Simulation summary

Within DFT (PBEsol), Mo$_{3}$CAs [Cmcm] is found to have a volume of 13.4 Å³ per atom.
Within r2SCAN meta-GGA, the (100) surface of Ti$_{4}$MoN$_{4}$ [I4/m] (t$_{film}$ = 13.2 Å) is found to have a work function of 2.92 eV.
The (11-20) surface of RbNiInCl6 [P312] (6.3 Å film) was studied in r2SCAN meta-GGA, where its electron affinity equals 5.05 eV.
The (100) surface of SrCaMgAsSb [Cmc2$_{1}$] (t$_{film}$ = 4.5 Å) was studied in DFT (PBEsol), where its ionization energy equals 3.45 eV.